DFT results

compound, space group, case, method, average volume per atom [Å^3/atom]
Pt2GaBi, "Pmmn, #59", -1% biaxial strain in the (001) plane, rev-vdW-DF2, 20.4
In3PAsSb, "Cm, #8", +1.5% biaxial strain in the (001) plane, optB88-vdW, 31.5